Simulation summary

Within PBEsol ΔSCF on r2SCAN+rVV10 geometries, a C atom (bonded to 3 H and In; C-In 2.19 Å) of intact adsorbed InMe3 on bare (-111) surface of monoclinic ZrO2 (coverage 0.75 per nm²) (remark: its lab check passed, but had no case like this) is found to have a binding energy E_b of the carbon 1s level with respect to the vacuum level of the surface without adsorbates (calibrated to one measured line) of 288.60 eV.
Within PBEsol on HSE06 geometries, a complex of Hf-site In and Hf-site Si in m-hafnium oxide (charge 0, spin 1/2, about C1 symmetry, nucleus: Hf with 7 O at 2.02 to 2.33 Å, 3.54 Å from the atom with the most spin) (remark: a lower, rearranged state exists; the isotropic part lacks core polarization) is found to have an isotropic component of the ¹⁷⁷Hf hyperfine tensor of -9.36 MHz and a dipolar ¹⁷⁷Hf hyperfine coupling constant T (A∥ = a_iso + 2T) of 0.68 MHz.
Within transition-state theory on r2SCAN+rVV10, the reaction O-AlMe2* + glycol → O-AlMe(OCH2CH2OH)* + CH4 (co-reactant's ligand exchange; following O-H* + AlMe3 → O-AlMe2* + CH4; the grafted Al is bonded to one O and one OH of the surface) on α-cristobalite SiO2(101) with 4.9 single silanols per nm² (1.63 nm² cell) (remark: this method missed its lab check on barriers) is found to have a log10 of the rate constant (s⁻¹) for reaction from the adsorbed state at 100 °C of 3.7, a log10 of the rate constant (s⁻¹) for reaction from the adsorbed state at 200 °C of 5.4, a log10 of the rate constant (s⁻¹) for reaction from the adsorbed state at 300 °C of 6.5 and a log10 of the rate constant (s⁻¹) for reaction from the adsorbed state at 400 °C of 7.3.
An In atom (bonded to 5 O; 3.99 Å from the defect) at two interstitial H from a split H2 (charge 0; as one H on metal and a hydroxyl; the metals nearest to either H are In at 1.8 Å, In at 2.6 Å, In at 2.6 Å, In at 2.6 Å and In at 2.7 Å) in amorphous In-Ga-Zn oxide (In:Ga:Zn = 4:1:1) was studied in LAK on r2SCAN geometries (remark: such values missed their lab check, which had only other elements; a learned potential made the glass; the sign means little, as η is near 1), where its C_Q (e²qQ/h) of ¹¹⁵In equals -194 MHz.
Within r²SCAN, a (10-11)-oriented surface of Re (rhenium) (No. 194) (16.8 Å slab, cut between atomic planes 1.75 Å apart, reconstructed in a cell of 5.24 × 5.51 Å at 105°, for the Re atom 0.30 Å below the outermost atom) (remark: in r2SCAN the structure is unstable, or nearly so, even before it's strained) is found to have a Bader charge of -0.05 e and a minimum Re-Re distance of 2.529 Å.
Vacancy-assisted Sn migration in TaC (tantalum carbide) (No. 225) (on C's site, paired with a vacancy of C) was studied in optB86b-vdW on r2SCAN geometries (remark: not checked against measurements; activation energies built on it missed their lab check), where its migration barrier in all three dimensions equals 3.39 eV and its energy of the highest solute–vacancy exchange transition state above the lowest-energy solute–vacancy pair equals 3.22 eV.
The ligand transfer F* + BCl3 → Cl* + BFCl2, which hands Cl to a top Al atom (originally bonded to 6 F) on α-AlF3(01-12) at its sixfold site (1.92 nm² cell) was studied in RPBE//r2SCAN+rVV10 (remark: not checked against measurements), where its energy of the most stable bound configuration located relative to reactants at infinite separation equals -0.16 eV and its energy change from the most tightly bound state found to the separated products equals 0.04 eV.
An O atom (bonded to 3 Zn at 1.91 to 2.00 Å) in amorphous In-Zn oxide (In:Zn = 1:2) (defect-free, quenched sample 4) was studied in r2SCAN with semicore states (remark: such values missed their lab check; a learned potential made the glass), where its C_Q(¹⁷O) equals 1.95 MHz.